HSE06 run on Ba4Ag2O [P21/m] finished: density of states within about 0.4 eV of the Fermi level = 0.580 states/eV per atom
PBEsol run on AuCu₄Mg₂Zn₂ [No. 44] finished: formation energy = -0.12 eV per atom